Compound	Case	Method	Remark	Result
gaseous OiPr	name: isopropoxyl radical	CCSD(T)//ωB97X-D3(BJ)	-	adiabatic electron affinity 1.83 eV
gaseous IrCp(C4H6)	name: (butadiene)(cyclopentadienyl)iridium	B2GP-PLYP-D3(BJ)//ωB97X-D3(BJ)	not checked against measurements; the ion is at best metastable	adiabatic electron affinity (the anion is rearranged) -0.80 eV; anion vertical detachment energy (the anion is rearranged) 1.32 eV
gaseous Hf(MeCp)2	name: bis(methylcyclopentadienyl)hafnium	r2SCAN-D4//ωB97X-D3(BJ)	not checked against measurements; a ground state's spin is unsure; more diffuse functions might bind the anion more	adiabatic electron affinity 0.37 eV
gaseous Te(NHMe)	name: (methylamido)tellurium	ωB97M-V//ωB97X-D3(BJ)	not checked against measurements	adiabatic electron affinity 1.55 eV
gaseous W(vinyl)F4	name: tetrafluoro(vinyl)tungsten	ωB97M-V//ωB97X-D3(BJ)	not checked against measurements; a ground state's spin is unsure	adiabatic electron affinity (the anion is rearranged) 2.17 eV
gaseous GaO2	name: gallium dioxide	ωB97M-V//ωB97X-D3(BJ)	-	adiabatic electron affinity 4.00 eV
gaseous ZrCl3(SMe2)	name: trichloro(dimethyl sulfide)zirconium	ωB97M-V//ωB97X-D3(BJ)	not checked against measurements; a ground state's spin is unsure	adiabatic electron affinity 0.95 eV
gaseous CdH2	name: cadmium dihydride	CCSD(T)//ωB97X-D3(BJ)	not checked against measurements; the ion is at best metastable	adiabatic electron affinity -0.20 eV; anion vertical detachment energy 0.26 eV
gaseous ZrCp2Cl	name: chlorobis(cyclopentadienyl)zirconium	PBE0-D3(BJ)//ωB97X-D3(BJ)	not checked against measurements; a ground state's spin is unsure	adiabatic electron affinity 0.45 eV; anion vertical detachment energy 0.54 eV
gaseous ZnH(tBu)	name: (tert-butyl)hydridozinc	CCSD(T)//ωB97X-D3(BJ)	not checked against measurements; the ion is at best metastable	adiabatic electron affinity -0.30 eV; anion vertical detachment energy 0.35 eV
gaseous TaMeCl3	name: trichloro(methyl)tantalum	B2GP-PLYP-D3(BJ)//ωB97X-D3(BJ)	not checked against measurements; a ground state's spin is unsure	adiabatic electron affinity 1.32 eV; anion vertical detachment energy 1.73 eV
gaseous Au	name: gold atom	ωB97M-V//ωB97X-D3(BJ)	not checked against measurements	adiabatic electron affinity 1.87 eV
gaseous GaH(SMe)	name: hydrido(methanethiolato)gallium	ωB97M-V//ωB97X-D3(BJ)	not checked against measurements	adiabatic electron affinity 1.75 eV
gaseous TaH2F	name: fluorodihydridotantalum	r2SCAN-D4//ωB97X-D3(BJ)	not checked against measurements; a ground state's spin is unsure	adiabatic electron affinity 0.73 eV; anion vertical detachment energy 1.11 eV
gaseous CH3CHOC(O)CH3	-	ωB97M-V//ωB97X-D3(BJ)	not checked against measurements	adiabatic electron affinity 0.41 eV
gaseous SiEtCl2	name: dichloro(ethyl)silicon	CCSD(T)//ωB97X-D3(BJ)	-	adiabatic electron affinity 2.23 eV
gaseous TaCl4(py)	name: tetrachloro(pyridine)tantalum	ωB97M-V//ωB97X-D3(BJ)	not checked against measurements	adiabatic electron affinity 1.65 eV
gaseous AuMe3(PMe3)	name: trimethyl(trimethylphosphine)gold	ωB97M-V//ωB97X-D3(BJ)	not checked against measurements; the ion is at best metastable; a dipole-bound anion wouldn't show in this basis	adiabatic electron affinity (the anion is in loosely held pieces) -0.13 eV
gaseous CF3CHCH	-	ωB97M-V//ωB97X-D3(BJ)	not checked against measurements	adiabatic electron affinity 1.67 eV
gaseous Mg(O2CH)2	name: bis(formato)magnesium	ωB97M-V//ωB97X-D3(BJ)	not checked against measurements; the ion is at best metastable	adiabatic electron affinity -0.07 eV; anion vertical detachment energy 0.82 eV
gaseous InCl2(py)	name: dichloro(pyridine)indium	ωB97M-V//ωB97X-D3(BJ)	not checked against measurements	adiabatic electron affinity (the anion is in loosely held pieces) 2.69 eV
gaseous CF2BrCF2	-	ωB97M-V//ωB97X-D3(BJ)	not checked against measurements	adiabatic electron affinity (the anion is in loosely held pieces) 2.83 eV
gaseous Fe(NO)2	name: dinitrosyliron	PBE0-D3(BJ)//ωB97X-D3(BJ)	not checked against measurements; a species has a lower electronic state than the one used; the ion may have a lower form	adiabatic electron affinity 0.96 eV; anion vertical detachment energy 1.80 eV
gaseous CH3CHNHCH(CH3)2	-	ωB97M-V//ωB97X-D3(BJ)	not checked against measurements; the ion is at best metastable	adiabatic electron affinity -0.39 eV
gaseous MoO(OiPr)	name: isopropoxooxomolybdenum	ωB97M-V//ωB97X-D3(BJ)	not checked against measurements	adiabatic electron affinity 1.05 eV
gaseous AlMe(OH)2	name: dihydroxo(methyl)aluminium	CCSD(T)//ωB97X-D3(BJ)	not checked against measurements; the ion is at best metastable	adiabatic electron affinity -0.07 eV; anion vertical detachment energy 0.70 eV
gaseous HfCl(NH3)	name: amminechlorohafnium	r2SCAN-D4//ωB97X-D3(BJ)	not checked against measurements; a ground state's spin is unsure; more diffuse functions might bind the anion more	adiabatic electron affinity 0.31 eV; anion vertical detachment energy 0.30 eV
gaseous Ru(C6H6)2	name: bis(benzene)ruthenium	B2GP-PLYP-D3(BJ)//ωB97X-D3(BJ)	not checked against measurements; spin-contaminated; the ion is at best metastable; a dipole-bound anion wouldn't show in this basis	adiabatic electron affinity (the anion is rearranged) 0.09 eV
gaseous ZnMe(CH2Ph)	name: (benzyl)(methyl)zinc	ωB97M-V//ωB97X-D3(BJ)	not checked against measurements; the ion is at best metastable	adiabatic electron affinity -0.22 eV; anion vertical detachment energy 0.47 eV
gaseous NiCp	name: (cyclopentadienyl)nickel	B2GP-PLYP-D3(BJ)//ωB97X-D3(BJ)	not checked against measurements; a ground state's spin is unsure	adiabatic electron affinity 0.70 eV; anion vertical detachment energy 0.84 eV
gaseous CH2CHO	name: vinoxy radical	CCSD(T)//ωB97X-D3(BJ)	-	adiabatic electron affinity 1.80 eV
gaseous BEt2Cl	name: chlorodiethylborane	r2SCAN-D4//ωB97X-D3(BJ)	not checked against measurements; the ion is at best metastable	adiabatic electron affinity -0.16 eV; anion vertical detachment energy 0.70 eV